First-principles data

Hg, thin film exposing the (001) face, about 8 Å thick, with In for the outermost Hg
functional: WC
work function: 3.64 eV

hexagonal WMo2N3 (P-6m2), (11-20) slab, 7.1 Å film
functional: DFT (PBEsol)
work function: 4.48 eV

orthorhombic PdNiSi2 (Pmn2_1), (100) slab, 6.8 Å film
functional: DFT (PBE)
work function: 4.61 eV

CePtSi2 (Cmcm), (001) surface, 6.4 Å film
functional: DFT (PBE)
DOS within ~0.2 eV of E_F: 1.876 states/eV per atom
spin polarization ratio near the Fermi energy: 50.08 %
largest atomic spin magnetic moment: 0.665 Bohr magnetons

tetragonal Ti3CrN4 (P4/mmm), S atom occupying a N lattice site (S(N)) (next to 1 Cr and 5 Ti), 1 in 16
functional: DFT (PBEsol)
substitutional energy: 2.96 eV

NiAs-type MnSe, Co atom occupying a Mn lattice site (Co(Mn)), 1 in 18
functional: DFT (PBE)
remark: doubtful: the moment doesn't fit the electron count, so bands are partly filled on this k-mesh
total magnetization of the cell: 2.54 Bohr magnetons
largest atomic spin magnetic moment: 4.034 Bohr magnetons

diamond-cubic Ge (Fd-3m), neutral H interstitial, 32-atom cell, from the pure elements
functional: DFT (PBE)
remark: doubtful
formation enthalpy: 1.37 eV

orthorhombic Tl2BiAsCl8 (Immm)
functional: DFT (PBEsol)
formation energy per atom: -0.88 eV atom⁻¹

Hf3InN4 (Pm-3m), neutral Hf-on-In antisite, 32-atom cell, from the pure elements
functional: PET-MAD-S 1.6 (machine-learned potential)
formation enthalpy: -4.60 eV

monoclinic Fe2GaAs (P2_1), (100) slab, 4.5 Å film
functional: DFT (PBE)
remark: doubtful
conduction band minimum below the vacuum level: 4.33 eV

WSSe (Cm)
functional: DFT (PBE)
remark: doubtful
effective mass of electrons: 0.50 m_0

tetragonal LaVO4 (I4_1/amd), (110) slab, 7.9 Å film
functional: DFT-LDA
remark: doubtful: it includes the strain energy of another functional's geometry
surface energy γ: 0.89 J m-2

monoclinic Cd2HgTe3 (Pm)
functional: DFT (PBEsol)
calculated HOMO-LUMO gap: 0.090 eV

4H-ZnS, Ga atom occupying a Zn lattice site (Ga(Zn)) (site 1 of 2), 1 in 16
functional: DFT (PBE)
remark: doubtful: it includes the strain energy of another functional's geometry
substitutional energy: 1.59 eV

orthorhombic Ag2S (Cmcm), (100) slab, 9.2 Å film
functional: DFT (PBE)
IP: 5.78 eV

monoclinic Y2BNBr2 (Cm), 2D sheet, 2 layers
functional: DFT-LDA
calculated band gap: 0.00 eV

tetragonal In7As6Sb (I-4m2), neutral As antisite on the In site (As(In)) (site 4 of 4), 28-atom cell, from the pure elements
functional: PBE+D3
remark: doubtful: it includes the strain energy of another functional's geometry
formation enthalpy: 1.27 eV

GaAl2As3, thin film exposing the (100) face, about 8 Å thick ({110} on the underlying cubic axes)
functional: r2SCAN meta-GGA
IP: 5.53 eV

zinc blende HgSe
functional: AM05
bulk modulus B: 50 GPa
experimental value: bulk modulus 51.7 GPa (zincblende)

Cu3Sn, (0001) film, about 8 Å thick, with Ga for the outermost Sn
functional: DFT (PBEsol)
DOS within ~0.2 eV of E_F: 0.444 states/eV per atom

tetragonal LaCuOSe (P4/nmm), (100) slab, 4.0 Å film
functional: r2SCAN meta-GGA
mean NN distance: 2.341 angstrom
geometric slab thickness excluding atomic radii: 2.998 angstrom
separation of the closest pair of atoms: 2.266 angstrom

wurtzite GaSb (P6_3mc), (11-20) slab, 12.8 Å film
functional: r2SCAN meta-GGA
surface energy γ: 0.49 J m-2

WVS3Se (P3m1), Sb substituting for Se, 1 in 4
functional: r2SCAN meta-GGA
DOS within ~0.4 eV of E_F: 0.348 states/eV per atom

monoclinic ordered Si0.5Ge0.125Sn0.375 (Cm), Bi atom occupying a Ge lattice site (Bi(Ge)), 1 in 4
functional: rVV10
DOS within ~0.4 eV of E_F: 0.142 states/eV per atom